Calculated properties

Formula; System; Method; Remark; Result
thermal ALD Ir on Ir(111), pulse sequence IrH(PF₃)₄ → O₃ → H₂; doses: 10 Pa for 2 s then 100 Pa for 10 s then 100 Pa for 10 s, with 5 s purges; a mean-field microkinetic model on rev-vdW-DF2 (worse than guessing on published processes); "this model missed its lab check; saturation is unsure, as dense layers rebuild the surface; no growth of Ir; that may be false, as this functional puts deposition too far uphill"; net Ir growth per cycle (300 °C) 0.00 atoms/nm²
Ir(CH₂CHCH₂)₃–purge–SiH₃N(CH₃)₂–purge sequence for thermal ALD of IrSi on the Si-terminated IrSi(011) substrate (lattice constants b < a < c); doses: 10 Pa for 2 s then 100 Pa for 10 s, with 5 s purges; a mean-field microkinetic model on rev-vdW-DF2 (worse than guessing on published processes); "this model missed its lab check; growth from the precursor alone may be false; the model has no sink for the precursor's carbon, so any that stays limits growth; no growth of IrSi, with solid SiC favoured; that may be false, as this functional puts deposition too far uphill"; "net Ir growth per cycle (100 °C) 0.00 atoms/nm²; net Si growth per cycle (100 °C) 0.00 atoms/nm²"